Calculated properties

formula  case  method  remark  ΔE_seg for the most stable segregation site, bulk Cu substitutional reference (negative = attractive) [eV]
Ni at the Σ7 (111) twist grain boundary in fcc Cu  one solute atom per 1.16 nm²  r2SCAN  this method missed its lab check  0.02